crystal	system	method	remark	result
amorphous Al2O3 with 7.2 OH per nm²	C atom (bonded to 2 H, N and C) of intact adsorbed (3-aminopropyl)triethoxysilane, coverage 0.45 per nm²	r²SCAN ΔSCF on r²SCAN+rVV10 geometries	its lab check passed, but had no case like this; one small patch, and a learned potential made the glass; the surface is metastable, as it has a lower form	BE(C 1s) relative to E_vac of the surface prior to adsorption (single-line experimental calibration) 291.24 eV
amorphous InGaZnO_x (In/Ga/Zn molar ratio 2/3/1)	H atom (neighbours In at 1.94 Å (which has 5 O), In at 2.08 Å (4 O); nearest O at 2.59 and 2.65 Å) at an O vacancy holding one H (charge 0; as H on metal; the missing O was bonded to 3 In; nearest metals In at 2.0 Å, In at 2.1 Å, Ga at 2.4 Å, In at 2.6 Å and Ga at 3.1 Å)	r2SCAN	not checked against measurements; a learned potential made the glass; it may ionize in a larger cell; this form is never the stable one in HSE06	¹H isotropic hyperfine coupling constant 48.2 MHz; ¹H hyperfine interaction along the principal axis of weakest coupling 42.4 MHz; principal ¹H hyperfine coupling constant of intermediate magnitude 43.5 MHz; principal ¹H hyperfine coupling constant of greatest magnitude 58.6 MHz